Task: estimate the PET-OMat-S (machine-learned potential) result for Zr4RuNi (space group P4/mmm).
Answer: elastic constant C44 42.42 GPa, Poisson's ratio (Hill average) 0.330, longitudinal speed of sound in a polycrystal 4.929 km/s, transverse speed of sound in a polycrystal 2.485 km/s and elastic Debye temperature 311.6 K

Task: estimate the PET-OMat-S (machine-learned potential) result for rhombohedral Ta3VCrN5 (space group R3m).
Answer: elastic constant C44 97.91 GPa, Poisson's ratio (Hill average) 0.355, longitudinal speed of sound in a polycrystal 5.634 km/s, transverse speed of sound in a polycrystal 2.673 km/s and elastic Debye temperature 415.0 K

Q: What does DFT (PBEsol) give for cubic Li2NiIn (space group F-43m)?
A: The elastic constant C44 is 49.26 GPa, the Poisson's ratio (Hill average) is 0.301, the longitudinal speed of sound in a polycrystal is 4.375 km/s, the transverse speed of sound in a polycrystal is 2.333 km/s and the elastic Debye temperature is 319.5 K.

Q: What does PET-OMat-S (machine-learned potential) give for tetragonal ZrLiGe (space group I4/mmm)?
A: The elastic constant C44 is 41.15 GPa, the Poisson's ratio (Hill average) is 0.241, the longitudinal speed of sound in a polycrystal is 5.012 km/s, the transverse speed of sound in a polycrystal is 2.927 km/s and the elastic Debye temperature is 368.7 K.

Task: estimate the PET-OMat-S (machine-learned potential) result for tetragonal VCu8 (space group I4/mmm).
Answer: elastic constant C44 76.43 GPa, Poisson's ratio (Hill average) 0.358, longitudinal speed of sound in a polycrystal 4.795 km/s, transverse speed of sound in a polycrystal 2.253 km/s and elastic Debye temperature 328.4 K

Q: What does MACE-MPA-0+D3(BJ) (machine-learned potential) give for Mg3Cd2ZnSe6 (space group P3m1)?
A: The elastic constant C44 is 12.38 GPa, the Poisson's ratio (Hill average) is 0.359, the longitudinal speed of sound in a polycrystal is 3.967 km/s, the transverse speed of sound in a polycrystal is 1.859 km/s and the elastic Debye temperature is 209.0 K.

Task: estimate the DFT (PBEsol) result for rhombohedral In6BSb7 (space group R3).
Answer: elastic constant C44 20.06 GPa, Poisson's ratio (Hill average) 0.292, Vickers hardness (empirical estimate) 3.421 GPa, longitudinal speed of sound in a polycrystal 3.636 km/s, transverse speed of sound in a polycrystal 1.970 km/s and elastic Debye temperature 207.2 K

Task: estimate the PET-MAD-S 1.6 (machine-learned potential) result for tetragonal BaAlTe2F (space group P4/mmm).
Answer: elastic constant C44 38.16 GPa, Poisson's ratio (Hill average) 0.227, longitudinal speed of sound in a polycrystal 4.209 km/s, transverse speed of sound in a polycrystal 2.502 km/s and elastic Debye temperature 278.3 K

Task: estimate the SevenNet-l3i5 (machine-learned potential) result for Ta7Cr (space group R-3m).
Answer: elastic constant C44 31.95 GPa, Poisson's ratio (Hill average) 0.431, longitudinal speed of sound in a polycrystal 3.913 km/s, transverse speed of sound in a polycrystal 1.364 km/s and elastic Debye temperature 177.6 K

Task: estimate the PET-OMAD-S (machine-learned potential) result for tetragonal Mg6CdAl (space group P4/mmm).
Answer: elastic constant C44 24.33 GPa, Poisson's ratio (Hill average) 0.303, longitudinal speed of sound in a polycrystal 5.007 km/s, transverse speed of sound in a polycrystal 2.663 km/s and elastic Debye temperature 321.6 K

Q: What does PET-OMat-S (machine-learned potential) give for tetragonal Fe4IrNiSi2 (space group P-4m2)?
A: The elastic constant C44 is 103.8 GPa, the Poisson's ratio (Hill average) is 0.351, the longitudinal speed of sound in a polycrystal is 5.652 km/s, the transverse speed of sound in a polycrystal is 2.711 km/s and the elastic Debye temperature is 398.7 K.

Q: What does MACE-MPA-0 (machine-learned potential) give for trigonal ZrHfGaC (space group P3m1)?
A: The elastic constant C44 is 77.94 GPa, the Poisson's ratio (Hill average) is 0.242, the longitudinal speed of sound in a polycrystal is 5.039 km/s, the transverse speed of sound in a polycrystal is 2.938 km/s and the elastic Debye temperature is 379.3 K.

Task: estimate the MACE-MPA-0 (machine-learned potential) result for rhombohedral SrLa2SnO6 (space group R-3).
Answer: elastic constant C44 36.70 GPa, Poisson's ratio (Hill average) 0.254, longitudinal speed of sound in a polycrystal 4.950 km/s, transverse speed of sound in a polycrystal 2.841 km/s and elastic Debye temperature 370.6 K

Task: estimate the PET-MAD-S 1.6 (machine-learned potential) result for GeSi4C5 (space group P3m1).
Answer: elastic constant C44 147.4 GPa, Poisson's ratio (Hill average) 0.172, Vickers hardness (empirical estimate) 25.77 GPa, longitudinal speed of sound in a polycrystal 10.63 km/s, transverse speed of sound in a polycrystal 6.691 km/s and elastic Debye temperature 996.0 K

Q: What does PET-OMat-S (machine-learned potential) give for tetragonal BeCN2 (space group I-42d)?
A: The elastic constant C44 is 45.22 GPa, the Poisson's ratio (Hill average) is 0.294, the longitudinal speed of sound in a polycrystal is 9.165 km/s, the transverse speed of sound in a polycrystal is 4.950 km/s and the elastic Debye temperature is 773.5 K.

Q: What does PET-OMAD-S (machine-learned potential) give for tetragonal LuLi4 (space group I4/m)?
A: The elastic constant C44 is 8.59 GPa, the Poisson's ratio (Hill average) is 0.275, the longitudinal speed of sound in a polycrystal is 3.107 km/s, the transverse speed of sound in a polycrystal is 1.732 km/s and the elastic Debye temperature is 207.0 K.

Q: What does MACE-MPA-0 (machine-learned potential) give for tetragonal WMo2Ni (space group P4/mmm)?
A: The elastic constant C44 is 89.45 GPa, the Poisson's ratio (Hill average) is 0.393, the longitudinal speed of sound in a polycrystal is 5.389 km/s, the transverse speed of sound in a polycrystal is 2.265 km/s and the elastic Debye temperature is 312.5 K.

Task: estimate the SevenNet-l3i5 (machine-learned potential) result for tetragonal Ta2V2Cr7FeMo4 (space group I-42m).
Answer: elastic constant C44 56.67 GPa, Poisson's ratio (Hill average) 0.406, longitudinal speed of sound in a polycrystal 5.794 km/s, transverse speed of sound in a polycrystal 2.300 km/s and elastic Debye temperature 324.2 K

Task: estimate the PET-OMat-S (machine-learned potential) result for tetragonal Ru2CoPt4Ag (space group P4/mmm).
Answer: elastic constant C44 95.75 GPa, Poisson's ratio (Hill average) 0.319, longitudinal speed of sound in a polycrystal 4.512 km/s, transverse speed of sound in a polycrystal 2.327 km/s and elastic Debye temperature 315.9 K

Task: estimate the MACE-MPA-0 (machine-learned potential) result for rhombohedral KCd2Zn2As3 (space group R-3m).
Answer: elastic constant C44 8.83 GPa, Poisson's ratio (Hill average) 0.306, longitudinal speed of sound in a polycrystal 3.348 km/s, transverse speed of sound in a polycrystal 1.768 km/s and elastic Debye temperature 199.9 K

Q: What does CHGNet 0.3.0 (machine-learned potential) give for rhombohedral MgV2TaO6 (space group R3)?
A: The elastic constant C44 is 32.42 GPa, the Poisson's ratio (Hill average) is 0.360, the longitudinal speed of sound in a polycrystal is 5.126 km/s, the transverse speed of sound in a polycrystal is 2.396 km/s and the elastic Debye temperature is 357.5 K.

Q: What does HSE06 hybrid DFT give for hexagonal K2Au (space group P6/mmm)?
A: The elastic constant C44 is 1.51 GPa.

Task: estimate the MACE-MPA-0 (machine-learned potential) result for CoAu3Sn4 (space group P-3m1).
Answer: elastic constant C44 27.11 GPa, Poisson's ratio (Hill average) 0.366, longitudinal speed of sound in a polycrystal 3.249 km/s, transverse speed of sound in a polycrystal 1.495 km/s and elastic Debye temperature 179.5 K

Q: What does MACE-MPA-0 (machine-learned potential) give for BaAl2In2O7 (space group P63/m) (at 4.5 GPa)?
A: The elastic constant C44 is 56.00 GPa, the Poisson's ratio (Hill average) is 0.321, the longitudinal speed of sound in a polycrystal is 6.435 km/s, the transverse speed of sound in a polycrystal is 3.307 km/s and the elastic Debye temperature is 457.7 K.